First-principles data

compound  symmetry  functional  volume [Å3/atom]
YZr2N3  P4/nmm, #129  r2SCAN  12.9
TiTa3C2  Pm, #6  r2SCAN  13.6
PbSi2O6  C2/c, #15  r2SCAN+rVV10  12.6
Y9HgTaW5O32  P2, #3  PBEsol  12.4
Os2GaGe2  P-4c2, #116  r2SCAN  15.6
BaS7  C2, #5  r2SCAN  28.9
CaDy2Ta2WN6  Pnma  r2SCAN  12.3
CuPd4O5  Ama2  r2SCAN+U  12.2
ordered Sn0.5Si0.5  P63mc, #186  r2SCAN+rVV10  27.0
Ga2Se5  I4/m, #87  HSE06+D3  22.9
CuBe4AlO6  R-3m, #166  r2SCAN+U  7.8
K2NiF5  P4/mmm, #123  r2SCAN+U  16.1